Calculated properties

| Crystal | Space group | System | Functional | Remark | Result |
|---|---|---|---|---|---|
| Bi2Se2Te | R3m | sheet, 2 ML | rVV10 | - | electron band mass 0.09 m0 |
| GeMg3Rh3 | R-3m | In_Mg defect, 1 in every 12 substituted | r2SCAN+rVV10 | - | average DOS within approximately ±0.4 eV of the Fermi level 0.242 states/eV per atom |
| Al3Ca2Ge2PdSr | Amm2 | - | PBEsol | - | incompressibility 67 GPa |
| wolframite-type ScTaO4 | P2/c | Pt substituting for Sc, 25% Pt | LDA | doubtful: the moment doesn't fit the electron count, so bands are partly filled on this k-mesh | net spin magnetization integrated over the cell 0.781 Bohr magnetons; largest local magnetic moment (spin contribution) 0.345 Bohr magnetons |
| Al6CoSi2 | P31m | neutral v_Si defect, 27 atoms per supercell, pure elements as reference | optB86b-vdW | doubtful: it includes the strain energy of another functional's geometry | defect formation enthalpy ΔH_f 1.22 eV |
| Mo2V | I4/mmm | (0 0 1) surface, 13.8 Å thin film | MVS | - | work function φ 3.91 eV |
| Ba5Bi3 | P63/mcm | Pb substituting for Bi, 1 in 12 | r²SCAN | - | average DOS within approximately ±0.4 eV of the Fermi level 0.362 states/eV per atom |
| Mg2IrInO6 | R3 | Ni substituting for Ir, 1 in 4 | r²SCAN | not the ground state | lattice parameter a 5.193 Å; c lattice constant 13.96 Å; average distance from the dopant site to its 6 nearest neighbors 1.927 Å; volumetric strain based on volume per atom -1.356 % |
| Al2Ni6Y3 | Im-3m | Sn_Al defect, 1 in every 8 substituted | HSE06 | - | substitutional energy 0.31 eV |
| V2WSi5Ge | C2 | - | LDA | doubtful: it includes the strain energy of another functional's geometry | ΔH_f -0.43 eV/atom |
| GaHf2Sb2Zr4 | Amm2 | - | rSCAN | doubtful: it includes the strain energy of another functional's geometry | enthalpy of mixing ΔH_mix from the P-62m end members Hf6GaSb2 and Zr6GaSb2 -31.81 meV atom⁻¹ |
| Al3Cu3Ti2 | Pmmm | - | r²SCAN | - | average DOS within approximately ±0.4 eV of the Fermi level 0.685 states/eV per atom |
| In2Se6Ta3 | R32 | (10-11) surface, 10.1 Å thin film | vdW-DF3-opt1 | - | average DOS within approximately ±0.2 eV of the Fermi level 0.401 states/eV per atom |
| IrNi5 | Amm2 | (0 1 0) surface, 7.6 Å thin film | HSE06 | - | calculated band gap 0.00 eV |
| MgO3Zn2 | P-3m1 | (10-10) surface, 10.4 Å thin film | TM | doubtful: it includes the strain energy of another functional's geometry | surface energy σ 2.75 J/m^2 |
| Ag8Rh | I4/mmm | (1 1 0) surface, 12.0 Å thin film | HSE12s | - | calculated band gap 0.00 eV |
| MoPt2Se8V | P2 | - | rev-vdW-DF2 | doubtful | R at 589 nm 46.90 %; n at 589 nm 3.917; imaginary refractive index (589 nm) 2.308; n at 193 nm 1.568; imaginary refractive index (193 nm) 1.688 |
| Au2RuY3 | P4/mmm | - | PBEsol | - | volume 21.1 A^3/atom |
| AlCY | Cmcm | - | r2SCAN+SOC | - | average DOS within approximately ±0.4 eV of the Fermi level 0.133 states/eV per atom |
| Sc4SiTe3 | I4/mmm | P_Te defect (site 1 of 2), 1 in every 15 substituted | r²SCAN | - | average DOS within approximately ±0.4 eV of the Fermi level 0.430 states/eV per atom |
| Rb6SeTe5 | P31m | - | SevenNet-0+D3(BJ) (machine-learned potential) | doubtful: it relaxed to a cell whose proportions differ from the given one's by over 8% | incompressibility 17 GPa |
| Co5Ir | P-62m | Zn_Co defect (next to 9 Co and 3 Ir), 1 in every 30 substituted | PBEsol+DMFT | - | largest local d moment surviving at long times in the paramagnet 0.719 Bohr magnetons; maximum instantaneous local moment of a d shell 1.623 Bohr magnetons |
| Al2BaMg5 | Immm | Sr_Ba defect, doped with 25% strontium | HSEsol | - | average DOS within approximately ±0.4 eV of the Fermi level 0.346 states/eV per atom |
| IrCo2Ga | F-43m | (110) surface, 8.2 Å film | PBEsol | - | magnetic moment 0.90 μB/atom |